Within GGA-PBEsol, a neutral aluminum-on-phosphorus antisite defect (Al(P)) (next to 1 Al and 3 Ga) in ordered Ga0.5Al0.5P (R3m, rhombohedral) (supercell of 28 atoms) is found to have an average outward breathing displacement of the defect's nearest neighbours of 0.123 angstrom and a displacement d_max of the most displaced host atom of 0.178 angstrom.
Within rev-vdW-DF2, a neutral Se-on-S antisite in PtPdSe2S2 (P21/c) (24-atom cell) is found to have an average outward breathing displacement of the defect's nearest neighbours of 0.049 angstrom and a displacement d_max of the most displaced host atom of 0.073 angstrom.
Within GGA-PBEsol, a neutral vacancy on the arsenic sublattice (V(As)) (next to 4 Al) in ordered Ga0.25Al0.75As (Amm2, orthorhombic) (supercell of 32 atoms) is found to have an average outward breathing displacement of the defect's nearest neighbours of -0.293 angstrom and a displacement d_max of the most displaced host atom of 0.398 angstrom.
Within r²SCAN, a neutral vacancy on the aluminum sublattice (V(Al)) in cubic Cs3AlF6 (Fm-3m, cubic) (supercell of 40 atoms) is found to have an average outward breathing displacement of the defect's nearest neighbours of 0.400 angstrom and a displacement d_max of the most displaced host atom of 0.400 angstrom.
A neutral nickel-on-silicon antisite defect (Ni(Si)) in Co3NiSi8 (Pm-3m, cubic) (supercell of 24 atoms) was studied in r²SCAN, where its average outward breathing displacement of the defect's nearest neighbours equals 0.020 angstrom and its displacement d_max of the most displaced host atom equals 0.028 angstrom.
A neutral vacancy on the silicon sublattice (V(Si)) (site 2 of 2) in NbTi3Si4 (Pmmm, orthorhombic) ((001) biaxial strain ε = -1.2% (indexed on the ordered crystal's axes), 32 atoms per cell) was studied in GGA-PBEsol, where its average outward breathing displacement of the defect's nearest neighbours equals -0.028 angstrom and its displacement d_max of the most displaced host atom equals 0.095 angstrom.
A neutral vacancy on the zinc sublattice (V(Zn)) in ordered Mg0.6Zn0.4O (C2/m, monoclinic) (supercell of 30 atoms) was studied in GGA-PBEsol, where its average outward breathing displacement of the defect's nearest neighbours equals 0.129 angstrom and its displacement d_max of the most displaced host atom equals 0.162 angstrom.
A neutral vacancy on the phosphorus sublattice (V(P)) (site 4 of 4) in ordered InP0.8As0.2 (Cm, monoclinic) (supercell of 30 atoms) was studied in GGA-PBE, where its average outward breathing displacement of the defect's nearest neighbours equals -0.234 angstrom and its displacement d_max of the most displaced host atom equals 0.355 angstrom.
Within GGA-PBEsol, a neutral sulfur-on-selenium antisite defect (S(Se)) in ordered CdS0.5Se0.5 (P-4m2, tetragonal) (+3% biaxial strain in the (001) plane, 32-atom supercell) is found to have an average outward breathing displacement of the defect's nearest neighbours of -0.086 angstrom and a displacement d_max of the most displaced host atom of 0.086 angstrom.
A neutral Te vacancy in AgAlTe2 (R-3m) (52-atom cell) was studied in GGA-PBE, where its average outward breathing displacement of the defect's nearest neighbours equals 0.189 angstrom and its displacement d_max of the most displaced host atom equals 0.300 angstrom.
Within GGA-PBE, a neutral vacancy on the silicon sublattice (V(Si)) (site 3 of 5) in Co2Ni2Si7Ge (Fmm2, orthorhombic) (supercell of 24 atoms) is found to have an average outward breathing displacement of the defect's nearest neighbours of -0.009 angstrom and a displacement d_max of the most displaced host atom of 0.085 angstrom.
Within GGA-PBE, a neutral lead-on-iodine antisite defect (Pb(I)) (8-fold site) in Li4PbSe2I2 (P4/mmm, tetragonal) (supercell of 36 atoms) is found to have an average outward breathing displacement of the defect's nearest neighbours of 0.055 angstrom and a displacement d_max of the most displaced host atom of 0.057 angstrom.
Within GGA-PBEsol, a neutral Al vacancy (site 2 of 2) in YScAl4N6 (Cm) (36-atom cell) is found to have an average outward breathing displacement of the defect's nearest neighbours of 0.270 angstrom and a displacement d_max of the most displaced host atom of 0.325 angstrom.
Within GGA-PBE, a neutral vacancy on the zinc sublattice (V(Zn)) in ordered Mg0.75Zn0.25O (R-3m, rhombohedral) (supercell of 32 atoms) is found to have an average outward breathing displacement of the defect's nearest neighbours of 0.084 angstrom and a displacement d_max of the most displaced host atom of 0.098 angstrom.
Within GGA-PBEsol, a neutral vacancy on the gallium sublattice (V(Ga)) (site 1 of 2) in ordered Ga0.5Al0.5N (P3m1, trigonal) (supercell of 32 atoms) is found to have an average outward breathing displacement of the defect's nearest neighbours of 0.180 angstrom and a displacement d_max of the most displaced host atom of 0.188 angstrom.
A neutral vacancy on the tellurium sublattice (V(Te)) in rock-salt CaTe (supercell of 32 atoms) was studied in GGA-PBE, where its average outward breathing displacement of the defect's nearest neighbours equals -0.061 angstrom and its displacement d_max of the most displaced host atom equals 0.061 angstrom.
Within r²SCAN, a neutral vacancy on the oxygen sublattice (V(O)) (site 4 of 4) in ordered Ge0.75Si0.25O2 (P2/m, monoclinic) (supercell of 48 atoms) is found to have an average outward breathing displacement of the defect's nearest neighbours of -0.025 angstrom and a displacement d_max of the most displaced host atom of 0.161 angstrom.
A neutral vacancy on the antimony sublattice (V(Sb)) in K2AgBiSb2 (P-4m2, tetragonal) (supercell of 24 atoms) was studied in GGA-PBEsol, where its average outward breathing displacement of the defect's nearest neighbours equals -0.088 angstrom and its displacement d_max of the most displaced host atom equals 0.668 angstrom.
Within rev-vdW-DF2, a neutral vacancy on the molybdenum sublattice (V(Mo)) in WMoSe2Te2 (P3m1, trigonal) (supercell of 24 atoms) is found to have an average outward breathing displacement of the defect's nearest neighbours of -0.070 angstrom and a displacement d_max of the most displaced host atom of 0.133 angstrom.
Within GGA-PBEsol, a neutral vacancy on the oxygen sublattice (V(O)) (site 1 of 2) in Ag3O4 (P21/c, monoclinic) (supercell of 28 atoms) is found to have an average outward breathing displacement of the defect's nearest neighbours of -0.188 angstrom and a displacement d_max of the most displaced host atom of 0.308 angstrom.
Within r²SCAN, a neutral In vacancy in Sc2InN3 (P-3m1) (48-atom cell) is found to have an average outward breathing displacement of the defect's nearest neighbours of 0.102 angstrom and a displacement d_max of the most displaced host atom of 0.112 angstrom.
A neutral vacancy on the sulfur sublattice (V(S)) (next to 1 Cd, 1 Mg and 2 Zn) in MgCd2ZnS4 (Pm, monoclinic) (biaxially strained by -1.2% in the (001) plane ({10-10} in parent hexagonal indices), supercell of 32 atoms) was studied in GGA-PBEsol, where its average outward breathing displacement of the defect's nearest neighbours equals -0.177 angstrom and its displacement d_max of the most displaced host atom equals 0.944 angstrom.
Within GGA-PBE, a neutral vacancy on the germanium sublattice (V(Ge)) in ordered Ge0.25Si0.75 (P3m1, trigonal) (-1.5% biaxial strain in the (0001) plane, 36-atom supercell) is found to have an average outward breathing displacement of the defect's nearest neighbours of -0.353 angstrom and a displacement d_max of the most displaced host atom of 0.432 angstrom.
A neutral selenium-on-tellurium antisite defect (Se(Te)) in WSeTe (P-6m2, hexagonal) (supercell of 24 atoms) was studied in PBE+D3(BJ), where its average outward breathing displacement of the defect's nearest neighbours equals -0.037 angstrom and its displacement d_max of the most displaced host atom equals 0.039 angstrom.
A neutral aluminum-on-silicon antisite defect (Al(Si)) in SrAl2Si2 (P-3m1, trigonal) (supercell of 30 atoms) was studied in GGA-PBE, where its average outward breathing displacement of the defect's nearest neighbours equals 0.033 angstrom and its displacement d_max of the most displaced host atom equals 0.049 angstrom.
Within GGA-PBE, a neutral vacancy on the zinc sublattice (V(Zn)) (next to 1 S and 3 Se) in ordered ZnS0.5Se0.5 (P3m1, trigonal) (-3% biaxial strain in the (0001) plane, 36-atom supercell) is found to have an average outward breathing displacement of the defect's nearest neighbours of -0.193 angstrom and a displacement d_max of the most displaced host atom of 0.239 angstrom.
Within GGA-PBEsol, a neutral Pb vacancy in tetragonal PbTiO3 (P4mm) (30-atom cell) is found to have an average outward breathing displacement of the defect's nearest neighbours of 0.200 angstrom and a displacement d_max of the most displaced host atom of 0.558 angstrom.
Within GGA-PBEsol, a neutral vacancy on the arsenic sublattice (V(As)) (site 5 of 5) in In2Ga8As5Sb5 (P1, triclinic) (supercell of 40 atoms) is found to have an average outward breathing displacement of the defect's nearest neighbours of -0.284 angstrom and a displacement d_max of the most displaced host atom of 0.904 angstrom.
A neutral indium-on-gallium antisite defect (In(Ga)) (site 2 of 3) in InGa3Al2N6 (P3m1, trigonal) (supercell of 36 atoms) was studied in GGA-PBEsol, where its average outward breathing displacement of the defect's nearest neighbours equals 0.156 angstrom and its displacement d_max of the most displaced host atom equals 0.158 angstrom.
A neutral molybdenum-on-tungsten antisite defect (Mo(W)) in ordered W0.5Mo0.5Se2 (P-6m2, hexagonal) (+0.75% biaxial strain in the (0001) plane, 24-atom supercell) was studied in PBE+D3(BJ), where its average outward breathing displacement of the defect's nearest neighbours equals -0.003 angstrom and its displacement d_max of the most displaced host atom equals 0.006 angstrom.
A neutral Sc vacancy in ScAlN2 (P4/mmm) (32-atom cell) was studied in GGA-PBEsol, where its average outward breathing displacement of the defect's nearest neighbours equals 0.041 angstrom and its displacement d_max of the most displaced host atom equals 0.079 angstrom.
A neutral F vacancy (site 3 of 3) in Mg3FeF8 (Cmmm) (24-atom cell) was studied in GGA-PBEsol, where its average outward breathing displacement of the defect's nearest neighbours equals -0.047 angstrom and its displacement d_max of the most displaced host atom equals 0.289 angstrom.